Sn3Ge5 (Cm), substitutional Al impurity at the Sn site (site 3 of 3), sublattice concentration 1/12 by DFT-PBEsol -> density of states N(E) averaged over approximately EF ± 0.4 eV 0.139 states/eV per atom
T′-La2CuO4 (I4/mmm), Co substituting for Cu, 1 in 5 by DFT-PBEsol -> density of states N(E) averaged over approximately EF ± 0.4 eV 0.225 states/eV per atom, spin polarization near EF -53.61 %, cell spin magnetic moment 2.662 μB, largest on-site spin moment 1.844 μB
Hf2ZrNbN4 (Pmm2), neutral N vacancy (site 4 of 4), 32-atom cell by r²SCAN+SOC -> density of states N(E) averaged over approximately EF ± 0.4 eV 0.346 states/eV per atom
ZrNbVGe6 (P2) by DFT-PBEsol -> density of states N(E) averaged over approximately EF ± 0.4 eV 0.354 states/eV per atom, alloy formation enthalpy from the C222 parent compounds Zr2VGe6 and Nb2VGe6 -4.331 meV per atom
NiGaF6 (R-3), substitutional Zn impurity at the Ga site, sublattice concentration 1/4 by DFT-r2SCAN -> density of states N(E) averaged over approximately EF ± 0.4 eV 0.176 states/eV per atom, spin polarization near EF 48.12 %, cell spin magnetic moment 4.465 μB, largest on-site spin moment 2.137 μB
Ti2Sn (P6_3/mmc), substitutional Sb impurity at the Sn site, sublattice concentration 1/12 by DFT-HSE06 (remark: doubtful: the average over energy may be far from the value at the Fermi level itself, and can even change the other way) -> density of states N(E) averaged over approximately EF ± 0.4 eV 0.559 states/eV per atom
GaB4P5 (R3m), substitutional Sn impurity at the Ga site, sublattice concentration 1/4 by GFN1-xTB (tight binding) -> density of states N(E) averaged over approximately EF ± 0.4 eV 0.089 states/eV per atom
TiMo3S2Se6 (P3m1), substitutional Ta impurity at the Mo site (site 2 of 3), sublattice concentration 1/12 by DFT-r2SCAN -> density of states N(E) averaged over approximately EF ± 0.4 eV 0.208 states/eV per atom